Simulation summary

[HSE06+D3(BJ)] Hf1 S6 Ti1 Zr1 in Cm, +2.4% axial strain in the [010] direction: calculated minimum vertical band gap = 1.387 eV